Calculated properties

## rhombohedral ordered In0.2Ga0.8P0.4Sb0.6 in R3m
LDA results
remark: doubtful: it includes the strain energy of another functional's geometry
formation energy from the elements: -0.15 eV atom⁻¹

## trigonal SrCa2As2 in P-3m1
r2SCAN results
lowest zone-centre optic mode frequency (negative when imaginary): 97.98 cm⁻¹
mean high-frequency relative permittivity: 6.425
n∞ (orientational average): 2.535
double refraction (ne − no): 0.080

## tetragonal TlNaCdSnS4 in I-4
PBEsol results
formation energy from the elements: -0.62 eV atom⁻¹

## MgInAlSe4 in I-4, +1.5% biaxial strain in the (110) plane, other dimensions held
r2SCAN results
low-frequency dielectric constant: 8.3